HSE06 hybrid DFT predicts that ScRuGa5 [P4/mmm] has a formation enthalpy of -0.53 eV atom⁻¹.

HSE06 hybrid DFT predicts that La2FeZnO6 [R-3] (remark: doubtful) has a theoretical E_gap of 2.71 eV.

DFT (PBEsol) predicts that RbAgGaF6 [C2] has a polycrystalline shear modulus in the Voigt-Reuss-Hill approximation of 11.36 GPa, an E_VRH of 30.19 GPa, a ν (Hill average) of 0.329, a polycrystalline longitudinal sound velocity of 3.367 km s⁻¹, a transverse acoustic velocity vT in polycrystalline form of 1.700 km s⁻¹ and a Debye temperature from elastic constants of 217.7 K.

DFT-LDA gives CdGaAsS [R3m] (+1% biaxial strain in the (0001) plane) an average volume per atom of 23.3 Å^3/atom.

HSE06 hybrid DFT gives CoSnO2 [P63/mmc] a N(E) within ~0.2 eV of EF of 0.092 states/eV per atom.

HSE06 hybrid DFT predicts that Pd5Au [P4/mmm] (remark: doubtful: it relaxed to a cell whose proportions differ from the given one's by over 8%) has a bulk modulus of 169 GPa.

TASK predicts that ScSnIO6 [P312] has a theoretical smallest valence-to-conduction band gap at the same k-point of 1.841 eV.

HSE06+D3(BJ) predicts that PtSSe [C2/m] has a theoretical smallest valence-to-conduction band gap at the same k-point of 1.512 eV.

DFT (PBEsol) predicts that Ca3Zn5S7Se [P3m1] has a hole effective mass (harmonic mean over directions) of 0.447 m_e.

DFT-LDA gives MnAlTe [F-43m] (on the lattice of MnRhTe) a magnetic moment per atom of 0.94 Bohr magnetons per atom.

r2SCAN meta-GGA predicts that wurtzite beryllia has a directionally averaged lattice thermal conductivity κL at 300 K of 375.1 W/m-K, a lattice thermal conductivity κ⊥ (normal to c) at 300 K of 377.0 W/m-K, a c-axis lattice thermal conductivity at 300 K of 371.3 W/m-K and a directionally averaged lattice thermal conductivity at 300 K without isotope scattering of 383.9 W/m-K. Experiment gives it a thermal conductivity of 250 W/(m K) (substrate), a thermal conductivity of 370 W/(m K) (bromellite, in the basal plane) and a thermal conductivity of 260 W/(m K) (wurtzite).

r2SCAN meta-GGA predicts that ScGaAl2N4 [P2/m] has a formation enthalpy of -1.29 eV atom⁻¹.